Simulation summary

Compound; Space group; Theory; Energy of formation [eV per atom]; observed
L12 Cu3Al; Pm-3m, no. 221; revTPSS; -0.18; Cu3Al (phase not stated): formation enthalpy = -16.8 kcal/mol (298 K)
intermetallic Ho6Pd2In; Immm, no. 71; DFT-r2SCAN; -0.62; -
intermetallic Ti7RuAl24; P4/mmm, no. 123; DFT-r2SCAN; -0.43; -
Cu2GeSe2S; Imm2, no. 44; r²SCAN+rVV10; -0.31; -
SrZrO3; Pnma; DFT-HSE06; -3.42; formation enthalpy = -1778.2 kJ/mol, or -3.686 eV/atom (298 K)
HfNiGe (hafnium nickel germanide); Pnma, no. 62; r²SCANh; -0.80; -
Zr4ON3; Cmmm, no. 65; DFT-r2SCAN; -2.12; -
intermetallic Ta4FeGa; P4/mcc, no. 124; DFT-r2SCAN; -0.16; -
BaRu2B2; I4/mmm; DFT-r2SCAN; -0.36; -
Mn2Fe21B6 (manganese iron boride); Fm-3m, no. 225; DFT-r2SCAN; -0.11; -
DyBi3O6 (dysprosium bismuth oxide); R-3, no. 148; DFT-r2SCAN; -1.87; -
Li2SrSnTe4; I-42m; r²SCANh; -1.05; -
K6HgS4 (potassium mercury sulfide); P63mc, no. 186; r²SCAN+rVV10; -1.18; -
AgCuZnSiTe4; I-4; r²SCAN+rVV10; -0.18; -
CaZrGeO5; P-1, no. 2; PBE0; -2.86; -
SrCu3Sb2 (strontium copper antimonide); C2/m, no. 12; DFT-r2SCAN; -0.38; -